compound; symmetry; theory; remark; result
PuHo2Cs2S6; C2/m; r²SCAN+rVV10 shifted to the HSE06 gap; 4f levels left out; "theoretical absorption onset relative to the band gap 0.11 eV; direct absorption edge (α = 10 μm⁻¹) 3.16 eV; linear absorption coefficient (direct transitions, 589 nm) 0.00 per μm; η_max of an ideal 0.5 μm thick solar cell (direct transitions only) 12.6 %"
PdBa4P2; I-42d; r²SCAN+rVV10 shifted to the HSE06 gap; -; "theoretical absorption onset relative to the band gap 0.01 eV; direct absorption edge (α = 10 μm⁻¹) 1.33 eV; linear absorption coefficient (direct transitions, 589 nm) 27 per μm; η_max of an ideal 0.5 μm thick solar cell (direct transitions only) 31.0 %"
YTl3Sb2S6; C2/m; r²SCAN+rVV10 shifted to the HSE06 gap; -; "theoretical absorption onset relative to the band gap 0.26 eV; direct absorption edge (α = 10 μm⁻¹) 2.06 eV; linear absorption coefficient (direct transitions, 589 nm) 12 per μm; η_max of an ideal 0.5 μm thick solar cell (direct transitions only) 25.5 %"
OsMgF6; R-3; r²SCAN shifted to the HSE06 gap; -; "theoretical absorption onset relative to the band gap 0.12 eV; direct absorption edge (α = 10 μm⁻¹) 6.75 eV; linear absorption coefficient (direct transitions, 589 nm) 0.00 per μm; η_max of an ideal 0.5 μm thick solar cell (direct transitions only) 4.8 %"
CeAgBr6; P-1; r²SCAN+rVV10 shifted to the HSE06 gap; -; "theoretical absorption onset relative to the band gap 0.02 eV; direct absorption edge (α = 10 μm⁻¹) 1.01 eV; η_max of an ideal 0.5 μm thick solar cell (direct transitions only) 30.8 %"
ZrCuNaS3; Cmcm; r²SCAN shifted to the HSE06 gap; -; "theoretical absorption onset relative to the band gap 0.05 eV; direct absorption edge (α = 10 μm⁻¹) 2.57 eV; linear absorption coefficient (direct transitions, 589 nm) 3.8 per μm; η_max of an ideal 0.5 μm thick solar cell (direct transitions only) 29.9 %"
Sr3O6P; Cmc2_1; r²SCAN shifted to the HSE06 gap; -; "theoretical absorption onset relative to the band gap 0.00 eV; direct absorption edge (α = 10 μm⁻¹) 2.54 eV; linear absorption coefficient (direct transitions, 589 nm) 0.00 per μm; η_max of an ideal 0.5 μm thick solar cell (direct transitions only) 11.6 %"
BaF3; R-3m; r²SCAN shifted to the HSE06 gap; -; "theoretical absorption onset relative to the band gap 0.02 eV; direct absorption edge (α = 10 μm⁻¹) 2.99 eV; linear absorption coefficient (direct transitions, 589 nm) 0.00 per μm; η_max of an ideal 0.5 μm thick solar cell (direct transitions only) 4.7 %"
Cs5P5Se12; P-4; r²SCAN+rVV10 shifted to the HSE06 gap; -; "theoretical absorption onset relative to the band gap 0.30 eV; direct absorption edge (α = 10 μm⁻¹) 2.83 eV; linear absorption coefficient (direct transitions, 589 nm) 0.00 per μm; η_max of an ideal 0.5 μm thick solar cell (direct transitions only) 11.1 %"
La2ScCrSe6; P21/c; r²SCAN shifted to the HSE06 gap; -; "theoretical absorption onset relative to the band gap 0.21 eV; direct absorption edge (α = 10 μm⁻¹) 2.17 eV; linear absorption coefficient (direct transitions, 589 nm) 9.5 per μm; η_max of an ideal 0.5 μm thick solar cell (direct transitions only) 27.6 %"
Nb2CeCsO7; P4/mmm; r²SCAN+U shifted to the HSE06 gap; -; "theoretical absorption onset relative to the band gap 0.23 eV; direct absorption edge (α = 10 μm⁻¹) 5.51 eV; linear absorption coefficient (direct transitions, 589 nm) 0.45 per μm; η_max of an ideal 0.5 μm thick solar cell (direct transitions only) 14.0 %"
Sn3Zn3Cu6Se4S8; Cm; r²SCAN shifted to the HSE06 gap; -; "theoretical absorption onset relative to the band gap 0.03 eV; direct absorption edge (α = 10 μm⁻¹) 1.91 eV; linear absorption coefficient (direct transitions, 589 nm) 16 per μm; η_max of an ideal 0.5 μm thick solar cell (direct transitions only) 29.6 %"
Mg2Ba2As2O; C2/m; r²SCAN shifted to the HSE06 gap; -; "theoretical absorption onset relative to the band gap 0.44 eV; direct absorption edge (α = 10 μm⁻¹) 2.71 eV; linear absorption coefficient (direct transitions, 589 nm) 0.19 per μm; η_max of an ideal 0.5 μm thick solar cell (direct transitions only) 14.2 %"
Pa2TlRb3Se6; C2/m; r²SCAN+rVV10 shifted to the HSE06 gap; -; "theoretical absorption onset relative to the band gap 0.28 eV; direct absorption edge (α = 10 μm⁻¹) 4.04 eV; linear absorption coefficient (direct transitions, 589 nm) 0.00 per μm; η_max of an ideal 0.5 μm thick solar cell (direct transitions only) 12.3 %"
SnTiSe3; Pnma; r²SCAN+rVV10 shifted to the HSE06 gap; -; "theoretical absorption onset relative to the band gap 0.17 eV; direct absorption edge (α = 10 μm⁻¹) 1.25 eV; linear absorption coefficient (direct transitions, 589 nm) 46 per μm; η_max of an ideal 0.5 μm thick solar cell (direct transitions only) 17.4 %"
TaKOI4; C2; r²SCAN+rVV10 shifted to the HSE06 gap; -; "theoretical absorption onset relative to the band gap 0.49 eV; direct absorption edge (α = 10 μm⁻¹) 2.38 eV; linear absorption coefficient (direct transitions, 589 nm) 0.56 per μm; η_max of an ideal 0.5 μm thick solar cell (direct transitions only) 16.3 %"